Simulation summary

With DFT-r2SCAN, we obtain for Pca2₁ ZrO2 with 6.25% Er on cation sites, compensated by vacancies on 1.56% of O sites (biaxially strained (-2%) (001) film, single Zr30Er2O63 SQS, coherent polarization reversal by exchange of the polar and nonpolar spacer layers) (remark: not checked against measurements) a ferroelectric switching barrier of 36.9 meV per formula unit, an energy offset of the reversed-polarization state from the starting state, without dopant migration of 20.6 meV per formula unit and a half the switched polarization along c of 52.2 μC/cm2.
With DFT (LDA), we obtain for polar orthorhombic (Pca21) ZrO2 with La on 9.38% of the cation sites and V on 9.38% of the cation sites (stress-free, one quasi-random Zr26La3V3O64 cell, uniform polarization reversal with the polar and spacer layers swapping roles) (remark: not checked against measurements; the polar phase is strongly distorted) a ferroelectric switching barrier of 31.3 meV per formula unit, an energy offset of the reversed-polarization state from the starting state, without dopant migration of 9.4 meV per formula unit and a half the switched polarization along c of 46.9 μC/cm2.
Calculations on Pca2₁ ZrO2 with Sr on 6.25% and Mo on 6.25% of the cation sites (stress-free, one Zr28Sr2Mo2O64 SQS, homogeneous ferroelectric reversal along the tetragonal-mediated path) with r²SCAN+rVV10 (remark: not checked against measurements; the path passes a structure below both polar states; probably an upper bound) yield a ferroelectric switching barrier of 8.7 meV per formula unit.
With r²SCAN+rVV10, we obtain for wurtzite AlN with Sr on 4.17% of the cation sites and Ti on 4.17% of the cation sites (stress-free, one quasi-random Al44Sr2Ti2N48 cell, lowest unconstrained path found for polarization reversal in 48 formula units) (remark: not checked against measurements) a ferroelectric switching barrier of 81.1 meV per formula unit.
With DFT (LDA), we obtain for Cd-doped wurtzite ZnO with Cd on 25% of cation sites (ε = -1% (biaxial), (0001) film, Zn36Cd12O48 SQS supercell, collective wurtzite-to-wurtzite inversion via the layered-hexagonal geometry) (remark: not checked against measurements) a ferroelectric switching barrier of 283.4 meV per formula unit, an energy offset of the reversed-polarization state from the starting state, without dopant migration of 0.7 meV per formula unit and a half the switched polarization along c of 86.7 μC/cm2.
With DFT (LDA), we obtain for cation–anion codoped Pca2₁ Hf0.5Zr0.5O2 (Y on 3.12% of cation sites, F on 1.56% of anion sites) (stress-free, one Zr16Hf15YO63F SQS, homogeneous ferroelectric reversal along the tetragonal-mediated path) (remark: not checked against measurements) a ferroelectric switching barrier of 54.9 meV per formula unit, an energy offset of the reversed-polarization state from the starting state, without dopant migration of 4.3 meV per formula unit and a half the switched polarization along c of 54.7 μC/cm2.
Calculations on cation–anion codoped Pca2₁ HfO2 (Y on 6.25% of cation sites, H on 3.12% of anion sites) (zero external stress, one special quasi-random Hf30Y2O62H2 cell, domain-wall-free switching with interchange of the spacer and polar layers) with r²SCAN+rVV10 (remark: not checked against measurements; another path to the same state is lower) yield a ferroelectric switching barrier of 99.4 meV per formula unit.
With DFT-r2SCAN, we obtain for Y-doped wurtzite Al0.67Sc0.33N with Y on 16.7% of cation sites (ε = +1% (biaxial), (0001) film, Al24Sc16Y8N48 SQS supercell, collective wurtzite-to-wurtzite inversion via the layered-hexagonal geometry) (remark: not checked against measurements) a ferroelectric switching barrier of 143.6 meV per formula unit and an energy offset of the reversed-polarization state from the starting state, without dopant migration of -0.4 meV per formula unit.
With r²SCAN+rVV10, we obtain for wurtzite AlN alloyed with Ca and Ti at 16.7% and 16.7% of the cation sites, respectively (ε = -3% (biaxial), (0001) film, Al32Ca8Ti8N48 SQS supercell, collective wurtzite-to-wurtzite inversion via the layered-hexagonal geometry) (remark: not checked against measurements) a ferroelectric switching barrier of 555.3 meV per formula unit, an energy offset of the reversed-polarization state from the starting state, without dopant migration of -6.5 meV per formula unit and a half the switched polarization along c of 134.2 μC/cm2.
With DFT-r2SCAN, we obtain for Pca2₁ ZrO2 with Ba on 3.12% and Mo on 3.12% of the cation sites (zero stress, single Zr30BaMoO64 SQS, homogeneous polarization switching via Pbcm, O ions crossing the cation planes) (remark: not checked against measurements) a ferroelectric switching barrier of 130.6 meV per formula unit, an energy offset of the reversed-polarization state from the starting state, without dopant migration of 0.2 meV per formula unit and a half the switched polarization along c of 73.8 μC/cm2.
With DFT-r2SCAN, we obtain for Pca2₁ ZrO2 with 3.12% Be on cation sites, compensated by vacancies on 1.56% of O sites ((111)-oriented film at -2% epitaxial strain, biaxial, one Zr31BeO63 special quasirandom structure, uniform switching through the Pbcm phase, oxygen ions passing through the cation planes) (remark: not checked against measurements) a ferroelectric switching barrier of 128.1 meV per formula unit, an energy offset of the reversed-polarization state from the starting state, without dopant migration of 9.0 meV per formula unit and a half the switched polarization along c of 72.1 μC/cm2.
With HSE06 on r²SCAN+rVV10 geometries, we obtain for cation–anion codoped Pca2₁ HfO2 (La on 3.12% of cation sites, H on 1.56% of anion sites) (cell relaxed to zero stress, single Hf31LaO63H SQS, lowest-energy polarization inversion path found with no imposed uniformity, 32 f.u.) (remark: not checked against measurements) a ferroelectric switching barrier of 70.0 meV per formula unit.
With HSE06 on r²SCAN+rVV10 geometries, we obtain for wurtzite ZnO with Mn on 33.3% of the cation sites (stress-free, one quasi-random Zn32Mn16O48 cell, uniform polarization reversal through the layered hexagonal structure) (remark: not checked against measurements; an electronic state is unsure; a structure has almost no gap, so the k-mesh may be too coarse) a ferroelectric switching barrier of 91.7 meV per formula unit.
With DFT-PBEsol, we obtain for cation–anion codoped Pca2₁ ZrO2 (Nb on 6.25% of cation sites, N on 3.12% of anion sites) (zero stress, single Zr30Nb2O62N2 SQS, homogeneous polarization switching via Pbcm, O ions crossing the cation planes) (remark: not checked against measurements) a ferroelectric switching barrier of 131.2 meV per formula unit, an energy offset of the reversed-polarization state from the starting state, without dopant migration of 6.7 meV per formula unit and a half the switched polarization along c of 65.9 μC/cm2.
With DFT-r2SCAN, we obtain for polar o-ZrO2 with 12.5% of the cations replaced by Ce (biaxially strained (0%) (111) film, single Zr28Ce4O64 SQS, coherent polarization reversal by exchange of the polar and nonpolar spacer layers) (remark: not checked against measurements) a ferroelectric switching barrier of 24.5 meV per formula unit, an energy offset of the reversed-polarization state from the starting state, without dopant migration of 5.0 meV per formula unit and a half the switched polarization along c of 45.3 μC/cm2.
Calculations on HfO2, polar orthorhombic Pca21 structure, O sublattice 3.12% vacant with no charge compensation ((001) film, +2% biaxial, Hf32O62 cell, uniform switching via Pbcm (O across cation planes)) with r²SCAN+rVV10 (remark: not checked against measurements) yield a ferroelectric switching barrier of 140.8 meV per formula unit, an energy offset of the reversed-polarization state from the starting state, without dopant migration of 0.0 meV per formula unit and a half the switched polarization along c of 68.6 μC/cm2.